## c-Si, substitutional Mn atom, charge 0, spin 3/2, about C3v symmetry, nucleus: Si with 4 Si at 2.33 to 2.36 Å, 3.85 Å from the atom with the most spin, mean of 3 alike
HSE06 results
remark: may be spin-contaminated; the isotropic part lacks core polarization
²⁹Si HFC Axx (principal value of smallest magnitude): -2.43 MHz
intermediate-magnitude principal value of the ²⁹Si hyperfine tensor: -2.89 MHz
²⁹Si HF tensor principal value Aii (largest in magnitude): -3.53 MHz